First-principles data

Within r2SCAN+U shifted to the HSE06 gap, orthorhombic silver iron fluoride (Ag$_2$FeF$_5$) in Immm, No. 71 is found to have a refractive index n (λ → ∞) of 1.71, a high-frequency dielectric constant ε$_∞$ of 2.91, a refractive index at a wavelength of 589 nm of 1.75, an optical anisotropy Δn in the long-wavelength limit of 0.067, a birefringence at 589 nm of 0.077 and an Abbe number of 21.

NaInSi$_2$O$_6$ pyroxene was studied in r2SCAN meta-GGA, where its bulk-to-shear modulus ratio equals 1.94, its v$_l$ equals 6.71 km s⁻¹, its transverse sound velocity equals 3.71 km s⁻¹, its Debye-averaged speed of sound equals 4.13 km s⁻¹, its Debye temperature equals 543 K and its amorphous limit of the lattice thermal conductivity equals 1.5 W/mK.